DFT results

Task: estimate the revTPSS result for AlAgPdHf (F-43m).
Answer: density of states within about 0.4 eV of the Fermi level 0.413 states/eV per atom